Compound  Symmetry  Case  Functional  Theoretical band gap [eV]
CoNiCu (100)  P4/nmm, #129  t_film = 6.2 Å  LDA  0.00
Cd4HgO5  C2/m  (100) surface, 19.3 Å film  r2SCAN+D3(BJ)  0.00
La3CuO6  -  (110)-oriented film, ca. 10 Å thick, in the ordered crystal's own setting, outermost O sites occupied by Se  HSEsol  1.10
HgGe2S2  R-3m, #166  -  HSEsol  0.56